Within DFT (LDA), Zn8S4Se3Te (Pmm2) is found to have a computed widest gap near the Fermi level of 0.671 eV and a computed gap between filled and empty levels of 0.671 eV.